According to AM05, La2AuGe (Fm-3m) has a density of states within about 0.2 eV of the Fermi level of 1.105 states/eV per atom and a mean Fermi velocity of 2.564 10⁵ m/s.

At the MACE-MPA-0 (machine-learned potential) level, Ti6Al3C2N (Cm) (+2.4% biaxial strain in the (010) plane) shows an energy relative to the unstrained cell of 13.84 meV/atom and a mean in-plane stress, positive in tension of 6.530 GPa.